First-principles data

orthorhombic ordered Ga0.4Al0.6P0.8As0.2 (space group Imm2, #44) (at a pressure of 8 GPa) was studied in DFT-HSE06, where its lattice constant a equals 3.798 Å, its lattice constant b equals 3.799 Å, its lattice constant c equals 26.83 Å, its density equals 3.596 g/cm³, its mean distance to the nearest neighbour equals 2.319 Å and its shortest distance from P to its first shell of neighbours equals 2.312 Å.